Simulation summary

compound & space group & system & method & remark & result & experiment \\
\hline
V2Ni3Pd & Pmm2 & - & OFR2 & - & formation energy -0.24 eV/atom & - \\
Hg3S2Se & P31m, no. 157 & - & PET-OMat-S (machine-learned potential) & - & C44 13.29 GPa; ν_VRH 0.350; longitudinal acoustic velocity (polycrystalline average) 2.999 km/s; isotropic aggregate VS 1.439 km/s; elastic Debye temperature θD 158.1 K & - \\
MgCu4Sn & F-43m, no. 216 & +2% biaxial strain in the (001) plane & DFT (LDA) & - & volume 13.9 Å3/atom & - \\
SrCuAs & P-6m2, no. 187 & - & DFT-r2SCAN & - & density of states within about 0.4 eV of the Fermi energy 0.198 states/eV per atom & - \\
ordered Mg0.125Zn0.875S & P3m1, no. 156 & - & SevenNet-l3i5 (machine-learned potential) & - & formation energy -0.88 eV/atom & - \\
Sr2CaGaN3 & P4/mmm, no. 123 & - & SevenNet-l3i5 (machine-learned potential) & - & volume 18.8 Å3/atom & - \\
B2AsSb & R3m, no. 160 & -1.5% uniaxial strain along [1-100] & DFT-r2SCAN & - & minimum optical phonon frequency ω_min at the Γ point (imaginary modes negative) 116.1 1/cm; isotropic average of the lattice thermal conductivity tensor at room temperature 310.5 W/(m·K); phonon thermal conductivity perpendicular to the c-axis at room temperature 364.4 W/(m·K); lattice thermal conductivity κL along c at room temperature 202.8 W/(m·K); average lattice thermal conductivity of the isotopically pure crystal at room temperature 405.0 W/(m·K) & - \\
SrSi2 (strontium disilicide) & P-3m1, no. 164 & - & DFT-r2SCAN & - & unit-cell edge length a 3.974 Å; c-axis length 5.152 Å; calculated density 3.389 g cm⁻³; mean distance to the closest neighbouring atom 2.672 Å; Sr–neighbour distance averaged over the 6 closest atoms 3.168 Å & SrSi2 (cubic, P4332): density = 3.35 g/cm³ \\
Zr2PdNi3Al2 & P3m1 & - & DFT-r2SCAN & - & ρab (phonon-limited, 300 K) 23.83 uOhm cm; phonon-limited resistivity along the c axis at room temperature 38.27 uOhm cm; EPC constant λ 0.472; electron mean free path at room temperature 4.551 nm & - \\
Hg3In3As2PSe3 & Cm, no. 8 & +4.5% biaxial strain in the (010) plane & DFT-PBEsol & without LO-TO splitting & highest optical phonon frequency at Γ 294 1/cm & - \\
BaSbAsO6 & P312 & - & SevenNet-l3i5+D3(BJ) (machine-learned potential) & - & bulk modulus 97 GPa & - \\
ordered Ba0.5Ca0.5ZnIn & P-3m1, no. 164 & - & DFT-PBEsol & - & C33 61.46 GPa; C44 22.56 GPa; ν_VRH 0.215; longitudinal acoustic velocity (polycrystalline average) 3.784 km/s; isotropic aggregate VS 2.280 km/s; elastic Debye temperature θD 252.4 K & - \\